Simulation summary

Calculations on an O atom (neighbours Ga at 1.83 Å (which has 4 O), Ga at 1.92 Å (4 O), Zn at 2.12 Å (5 O)) in amorphous InGaZnO4 (defect-free, quenched sample 2, 1 eV broadening, energy scale calibrated to ZnO's measured peak) with r²SCAN with half a core hole (remark: not checked against measurements; a learned potential made the glass) yield an O K-edge absorption cross section at the 1st of 3 peaks of 1.28 Mb, a σ_peak (O K-edge, 2nd of 3 peaks) of 1.09 Mb and a peak absorption cross section σ_peak at the oxygen K edge (3rd peak out of 3) of 0.43 Mb.
Calculations on the gas-phase dissociation BCl3(SMe2) → BCl2(SMe2) + Cl with B2GP-PLYP-D3(BJ)//ωB97X-D3(BJ) (remark: not checked against measurements) yield a 0 K bond dissociation energy of 4.70 eV.
Calculations on the reaction SiF2N(CH3)2* → N(CH3)2* + SiF2* on Ru/Si-terminated CsCl-type RuSi(110) with r²SCAN+rVV10//rev-vdW-DF2 (remark: not checked against measurements) yield a Δ_rE for separately adsorbed species of 1.00 eV.
Calculations on (1,3-cyclohexadiene)(p-cymene)ruthenium adsorbed on a full inhibitor layer of acetic acid (bound by AcOH + OH* → C2H3O2* + H2O; 3.4 per nm²) on amorphous SiO2 with 4.1 OH per nm² (1.45 nm² cell) with transition-state theory on HSE06-D3(BJ)//r²SCAN+rVV10 (remark: not checked against measurements; one patch of a glass that a learned potential made; the slab has a lower form; with estimated vibrations) yield an Arrhenius parameter E_a of molecular desorption at 250 °C of 0.81 eV, a decadic logarithm of the molecular desorption rate constant in s⁻¹ at 150 °C of 9.3, a decadic logarithm of the molecular desorption rate constant in s⁻¹ at 250 °C of 11.1 and a decadic logarithm of the molecular desorption rate constant in s⁻¹ at 350 °C of 12.4.